Computed values

Q: What does r2SCAN+D3(BJ) give for a neutral As-on-Sc antisite in CaScAsO in Pmma (32-atom cell, from the pure elements)?
A: The defect formation energy is 5.46 eV.

Q: What does r²SCAN give for Sc3Ru2Pt in P-3m1?
A: The lattice constant a is 4.546 Å and the lattice constant c is 11.13 Å.

Q: What does r²SCAN give for the neutral Sc self-interstitial in Sc4InN3 in P63/mmc, hexagonal (48-atom cell, from the pure elements)?
A: The defect formation energy is 2.90 eV.

Q: What does HSE06 give for a neutral Ir antisite on the Zn site in SrIrCuZn in R3m, rhombohedral (32-atom cell)?
A: The density of states within about 0.4 eV of the Fermi level is 0.362 states/eV per atom.

Task: estimate the PBEsol+DMFT result for MnIrPtGa in I-4m2, tetragonal.
Answer: largest lasting moment of a d shell in the paramagnet 3.734 μB and largest instantaneous moment of a d shell 3.872 μB

Q: What does PBEsol give for In-site Ge in MgTiPdIn in P4mm, tetragonal (1 in 8)?
A: The substitution energy is -0.18 eV.

Q: What does r²SCAN give for the (010) facet of MgLu2TiO6 in P21/c, monoclinic (5.5 Å film)?
A: The electron affinity is 2.29 eV.

Task: estimate the PET-OMat-S (machine-learned potential) result for Ba substituting for K in KNaSr2Cl6 in R3 (1 in 4).
Answer: substitution energy -0.56 eV

Q: What does LDA give for the (101) facet of Ti2Ge in I4/mcm, tetragonal (3.9 Å film)?
A: The density of states within about 0.2 eV of the Fermi level is 1.518 states/eV per atom.

Q: What does HSE06+D3(BJ) give for Bi-site Sn in SrBi2S4 in R-3m, rhombohedral (1 in 8)?
A: The computed gap between filled and empty levels is 0.551 eV, the net spin moment of the cell is 1 μB and the largest spin moment on one atom is 0.235 μB.

Task: estimate the PBEsol result for ordered CuAlS0.5Te1.5 in C2, monoclinic.
Answer: elastic Debye temperature 266.6 K

Task: estimate the r2SCAN+SOC result for MnPd4 in I4/m, tetragonal (remark: not the ground state).
Answer: net moment 1.07 μB per atom

Q: What does HSE06 give for a neutral Hg antisite on the Te site in ordered HgS0.5Se0.25Te0.25 in Pmm2, orthorhombic (32-atom cell, from the pure elements) (remark: doubtful: it includes the strain energy of another functional's geometry)?
A: The defect formation energy is 1.27 eV.

Q: What does HSE06 give for the (010) facet of BaIn4Sb2 in C2/m, monoclinic (5.1 Å film)?
A: The density of states within about 0.2 eV of the Fermi level is 0.361 states/eV per atom.

Q: What does HSE06 give for a (11-20) film of AgZnGa (about 9 Å thick) (remark: doubtful)?
A: The density of states within about 0.2 eV of the Fermi level is 0.259 states/eV per atom.

Q: What does MS-PBEl give for Ti4CoNiAl5 in Pm, monoclinic?
A: The volume is 15.4 Å³ per atom.

Q: What does r²SCAN give for the (100) facet of HfFeGe in I4/mmm, tetragonal (3.7 Å film) (remark: doubtful)?
A: The work function is 4.35 eV.

Q: What does SOGGA give for the (001) facet of Co8Ga in I4/mmm, tetragonal (7.0 Å film)?
A: The density of states within about 0.2 eV of the Fermi level is 1.135 states/eV per atom, the spin polarisation near the Fermi level is -69.06 % and the largest spin moment on one atom is 1.745 μB.

Q: What does r²SCAN give for Sc2TaNbO8 in Cm (remark: doubtful)?
A: The hole mass (harmonic mean over directions) is 7.338 m_e.

Task: estimate the r²SCAN result for a neutral F vacancy (5-fold site) in Ba2CuF6 in Cmce, orthorhombic (36-atom cell, from the pure elements).
Answer: defect formation energy 4.09 eV

Q: What does HSE12 give for a neutral Ag antisite on the Al site (next to 4 Ag, 4 Al and 4 Mn) in Mn2AgAl3 in P4/mmm, tetragonal (24-atom cell)?
A: The density of states within about 0.4 eV of the Fermi level is 0.255 states/eV per atom, the spin polarisation near the Fermi level is -21.08 %, the net spin moment of the cell is 27.7 μB and the largest spin moment on one atom is 3.833 μB.

Q: What does AM05 give for BaSrMg4Ti4O14 in Cm (remark: doubtful: it includes the strain energy of another functional's geometry)?
A: The energy of mixing from SrMg2Ti2O7 and BaMg2Ti2O7 in the Cm structure is 1.251 meV/atom.

Q: What does r²SCAN give for neutral C at an interstitial site in CuAl7 in P1, triclinic (32-atom cell)?
A: The density of states within about 0.4 eV of the Fermi level is 0.344 states/eV per atom.

Q: What does HSE06 give for Ti-site vanadium in Ti6Rh7Al16 in Fm-3m, cubic (1 in 6)?
A: The density of states within about 0.4 eV of the Fermi level is 0.311 states/eV per atom.